Simulation summary

Within r2SCAN+rVV10, the reaction Ta-N + HF → Ta-F + H-N of one molecule with one Ta-N bond in Ta3N5 glass (one site picked for a low TS (d(Ta–N) = 2.08 Å, CN(attacked Ta) = 6 N, CN(leaving N) = 3 Ta, ∠Ta–N–Ta = 90° and 100° to the bond), product) (remark: a learned potential made the glass; the molecule falls apart with no barrier; the attacked bond doesn't fully break) is found to have a Bader charge of the attacked Ta of 2.67 e, a Bader charge of the leaving N of -1.50 e, a Bader charge of the molecule's F of -0.72 e and a Bader charge of the transferred H of 0.47 e.
Within RPBE//rev-vdW-DF2, SiO* → O* + Si* on Al/Co-terminated CoAl(110) (remark: not checked against measurements) is found to have a reaction energy (each species adsorbed separately) of -0.02 eV.